Calculated properties

crystal	system	functional	remark	initial-state Zn 1s binding-energy shift (relative to its element's mean in the defect-free film) [eV]	initial-state Zn 1s binding-energy shift (relative to the same atom without the defect) [eV]
amorphous InGaZnO4 of low density (4.75 g/cm³)	Zn atom (bonded to 4 O; 3.97 Å from the defect) at interstitial H (charge -1; as a hydroxyl; nearest metals Ga at 2.5 Å, Zn at 2.5 Å, Ga at 2.9 Å, Zn at 2.9 Å and Zn at 3.2 Å)	DFT-r2SCAN	not checked against measurements; a learned potential made the glass; metals trap two of the electrons, and in HSE06 such forms are almost never as stable as charge +1; includes a lasting rearrangement of the glass; without the cell's charged background, about 0.2 eV higher per unit of positive charge; with the core hole its sign may differ	-0.39	-0.09